tetragonal LaRhPdSnSb [P4/nmm] was studied in r²SCAN, where its wavelength at the reflectance minimum equals 390 nm and its minimum reflectance of the dip equals 33 %.